{"formula": "wurtzite GaN", "sg": "P63mc", "case": "Al on Ga's site next to Be on Ga's site, charge 0, spin 1/2, about Cs symmetry, nucleus: Ga with 4 N at 1.93 to 1.95 Å, 1.94 Å from the atom with the most spin, mean of 2 alike", "xc": "DD-PBE0 on HSE06 geometries", "remark": "the isotropic part lacks core polarization", "Fermi contact term for ⁶⁹Ga [MHz]": -91.2, "b(⁶⁹Ga) (axial hf term, A∥ = a + 2b) [MHz]": -0.69}